Calculated properties

Formula	Space group	System	Functional	Arsenic-75 quadrupolar coupling constant CQ [MHz]	∫(ρ↑ − ρ↓) dV over the atom's Voronoi cell [electrons]
zinc-blende GaAs	F-43m, No. 216	Na at the Ga position, charge -1, spin 1/2, about C3v symmetry, nucleus: As with 3 Ga at 2.40 to 2.41 Å and 1 Na at 2.65 Å, 4.55 Å from the atom with the most spin, mean of 3 alike	r2SCAN on HSE06 geometries	-120	0.018